First-principles data

amorphous SiO₂ covered by IrNb
functional: r2SCAN with HSE06 band edges
remark: a learned potential made the glass; doubtful
hole barrier: 5.24 eV